Calculated properties

Within PBE0-D3(BJ)//ωB97X-D3(BJ), the gas-phase dissociation ZnCl(iPr-amd) → ZnCl + iPr-amd (iPr-amd: N,N'-diisopropylacetamidinato) (remark: not checked against measurements) is found to have a BDE at 0 K of 3.68 eV.
Within PBE0-D3(BJ)//ωB97X-D3(BJ), the gas-phase dissociation SiF2(NHMe) → SiF(NHMe) + F (remark: not checked against measurements) is found to have a BDE at 0 K of 4.50 eV.
Within B2GP-PLYP-D3(BJ)//ωB97X-D3(BJ), the gas-phase dissociation AsCl2(OtBu) → AsCl(OtBu) + Cl (remark: not checked against measurements) is found to have a BDE at 0 K of 3.27 eV.
the gas-phase dissociation (CF3)2C=CH2 → CF3CCH2 + CF3 (parent molecule: hexafluoroisobutene) was studied in r2SCAN-D4//ωB97X-D3(BJ) (remark: not checked against measurements), where its BDE at 0 K equals 4.15 eV.
Within ωB97M-V//ωB97X-D3(BJ), the gas-phase dissociation Nb(OMe)2 → Nb(OMe) + OCH3 (remark: not checked against measurements) is found to have a BDE at 0 K of 5.12 eV.
Within CCSD(T)//ωB97X-D3(BJ), the gas-phase dissociation MoO2Cl(OEt) → MoO2Cl + OEt (remark: not checked against measurements; some of this molecule's thresholds have a large triples correction; a structure keeps a stray imaginary mode) is found to have a BDE at 0 K of 4.28 eV.
the gas-phase dissociation GeMe3(NH2) → GeMe3 + NH2 was studied in PBE0-D3(BJ)//ωB97X-D3(BJ) (remark: not checked against measurements), where its BDE at 0 K equals 3.66 eV.
Within PBE0-D3(BJ)//ωB97X-D3(BJ), the splitting of a free WOCl4(OH2) molecule into neutral WOCl3(OH2) and Cl fragments (remark: not checked against measurements) is found to have a BDE at 0 K of 2.62 eV.
the reaction GaH3(AsH3)(g) → GaH3(g) + AsH3(g) was studied in ωB97M-V//ωB97X-D3(BJ) (remark: not checked against measurements), where its BDE at 0 K equals 0.33 eV.
Within ωB97M-V//ωB97X-D3(BJ), the gas-phase dissociation TiCl4(NMe3) → TiCl4 + NMe3 (remark: not checked against measurements) is found to have a BDE at 0 K of 0.73 eV.
Within B2GP-PLYP-D3(BJ)//ωB97X-D3(BJ), the gas-phase dissociation Re(OMe) → Re + OCH3 (remark: not checked against measurements) is found to have a BDE at 0 K of 2.88 eV.
Within ωB97M-V//ωB97X-D3(BJ), the splitting of a free GeCl3(NC4H8) molecule into neutral GeCl2(NC4H8) and Cl fragments (ligand: pyrrolidino) (remark: not checked against measurements) is found to have a BDE at 0 K of 3.82 eV.
Within r2SCAN-D4//ωB97X-D3(BJ), the gas-phase dissociation Si(NMe2)2(OiPr) → Si(NMe2)(OiPr) + NMe2 (remark: not checked against measurements) is found to have a BDE at 0 K of 1.91 eV.
Within r2SCAN-D4//ωB97X-D3(BJ), the gas-phase dissociation CH2FCN → CH2F + CN (parent molecule: fluoroacetonitrile) (remark: not checked against measurements) is found to have a BDE at 0 K of 4.77 eV.
Within ωB97M-V//ωB97X-D3(BJ), the gas-phase dissociation GeHMe2 → GeMe2 + H (remark: not checked against measurements; a structure keeps a stray imaginary mode) is found to have a BDE at 0 K of 2.22 eV.
Within B2GP-PLYP-D3(BJ)//ωB97X-D3(BJ), the gas-phase dissociation Ir(NH2) → Ir + NH2 (remark: not checked against measurements) is found to have a BDE at 0 K of 3.11 eV.
the gas-phase dissociation ZnCl(hmds) → ZnCl + hmds (hmds: bis(trimethylsilyl)amido) was studied in PBE0-D3(BJ)//ωB97X-D3(BJ) (remark: not checked against measurements), where its BDE at 0 K equals 3.79 eV.
Within ωB97M-V//ωB97X-D3(BJ), the splitting of a free P(O)H2 molecule into neutral P(O)H and H fragments (remark: not checked against measurements) is found to have a BDE at 0 K of 1.98 eV.
the gas-phase dissociation NbF4(NHMe) → NbF3(NHMe) + F was studied in r2SCAN-D4//ωB97X-D3(BJ) (remark: not checked against measurements), where its BDE at 0 K equals 5.58 eV.
the reaction FeF2(CO)(g) → FeF2(g) + CO(g) was studied in ωB97M-V//ωB97X-D3(BJ) (remark: not checked against measurements), where its BDE at 0 K equals 0.41 eV.
the reaction Rh(SiH3)(g) → Rh(g) + SiH3(g) was studied in CCSD(T)//ωB97X-D3(BJ) (remark: not checked against measurements; a ground state's spin is unsure; an atom's spin-orbit lowering may be too small), where its BDE at 0 K equals 2.85 eV.
Within B2GP-PLYP-D3(BJ)//ωB97X-D3(BJ), the splitting of a free BFI2 molecule into neutral BI2 and F fragments (remark: not checked against measurements) is found to have a BDE at 0 K of 6.83 eV.
the reaction SiF2(NH2)(g) → SiF2(g) + NH2(g) was studied in B2GP-PLYP-D3(BJ)//ωB97X-D3(BJ) (remark: not checked against measurements), where its BDE at 0 K equals 2.57 eV.
Within B2GP-PLYP-D3(BJ)//ωB97X-D3(BJ), the gas-phase dissociation GeH2(thf) → GeH(thf) + H (thf: tetrahydrofuran) (remark: not checked against measurements) is found to have a BDE at 0 K of 2.94 eV.